First-principles data

formula  system  theory  remark  energy relative to the polar form [meV per 4-atom cell]
an SnS-type monolayer of SiGeSeTe (Si and Se above, Ge and Te below)  in a form that is relaxed from a start with the two planes slid opposite ways, and the metals close together between the chalcogens, on the polar form's lattice  PBEsol  not checked against measurements; the gap closes away from the polar form, so it's sensitive to the k-mesh; the gap closes, so it's sensitive to the k-mesh  -325.42
one monolayer of SiGeTe2 in the SnS structure type, oriented with Si,Te above and Ge,Te below  in a form that is relaxed from a start with the two planes slid opposite ways, and the metals close together between the chalcogens, on the polar form's lattice  r2SCAN  not checked against measurements; the gap closes away from the polar form, so it's sensitive to the k-mesh; the gap closes, so it's sensitive to the k-mesh  -279.02
SnS-type monolayer of Ge2SSe (Ge and S above, Ge and Se below)  diagonal-polar structure, own optimized cell  PBEsol  not checked against measurements  14.96
one monolayer of SnGeSe2 in the SnS structure type, oriented with Ge,Se above and Sn,Se below  diagonal-polar structure, own optimized cell  r2SCAN  not checked against measurements  72.37